Computed values

r2SCAN meta-GGA predicts that the (021) face of Zr₂Ta₃Ge₄ (Pnma) has a surface energy of 1.98 J/m2. r2SCAN meta-GGA gives the (1-10) surface of PtICl (P-1) a surface energy of 0.04 J/m2. r2SCAN meta-GGA predicts that the (112) face of TiAl3-type Pd₃Tl (I4/mmm) has a surface energy of 1.14 J/m2. r2SCAN meta-GGA gives the (112̄0) face of Sr₁₇ScCu₁₈P₁₈ (P3̄m1) a surface energy of 0.97 J/m2. r2SCAN meta-GGA predicts that the (001) face of ordered HgTe₀.₇₅S₀.₂₅ (I4̄2m) has a surface energy of 0.13 J/m2. r2SCAN meta-GGA predicts that the (0001) face of ZnGeTeO₆ (P312) (remark: may be polar) has a surface energy of 1.84 J/m2. r2SCAN meta-GGA gives the (110) face of ordered Hg₀.₂₅Zn₀.₇₅O (Pm) a surface energy of 0.81 J/m2. r2SCAN meta-GGA gives the (211) face of CaGdPt₄ (F4̄3m) a surface energy of 1.54 J/m2. r2SCAN meta-GGA predicts that the (110) face of Ca₂PtO₄ (Pbam) (remark: may be polar) has a surface energy of 1.61 J/m2. r2SCAN meta-GGA predicts that the (103) face of LaNi₂Ga₅ (Immm) (spin-paired calculation) has a surface energy of 1.13 J/m2. r2SCAN meta-GGA predicts that the (001) face of SrSnS₃ (Pnma) has a surface energy of 0.38 J/m2. r2SCAN meta-GGA gives the (120) face of BaPt₂Ga₃ (Cmcm) a surface energy of 0.84 J/m2. r²SCAN+rVV10 gives the (100) face of Na₃SI (Pnma) a surface energy of 0.39 J/m2. r2SCAN meta-GGA gives the (010) face of Rh₁₆Pt₇Cu (Cm) a surface energy of 2.44 J/m2. r2SCAN meta-GGA gives the (112) face of ZnBeSi₂N₄ (I4̄) (remark: may be polar) a surface energy of 3.01 J/m2. DFT (PBEsol) predicts that the (131) face of VCoAl (Cmcm) (spin-paired calculation) has a surface energy of 2.47 J/m2.